Ag2FeTeO6 (#14) by r2SCAN+U => net magnetic moment 0.10 μB/atom
ErCrO4 (#98) by r2SCAN+U => field gradient Vzz (Cr) 10.7 ×10²¹ V/m², field gradient's asymmetry (Cr) 0.36, quadrupole coupling size (Cr) 38.8 MHz, highest NQR line (Cr) 19.8 MHz, field gradient Vzz (O) -4.20 ×10²¹ V/m², field gradient's asymmetry (O) 0.99
RhPt3Cu2 (#123) by r2SCAN => interband ε2 (0.5 eV) 113, interband ε2 (0.75 eV) 81, interband ε2 (1 eV) 58, interband ε2 (1.25 eV) 44, interband ε2 (1.5 eV) 30, interband ε2 (2 eV) 21
La6Ag2Al (#71) by r2SCAN => mean Bader charge (La) 0.74 e, mean Bader charge (Ag) -1.33 e, mean Bader charge (Al) -1.76 e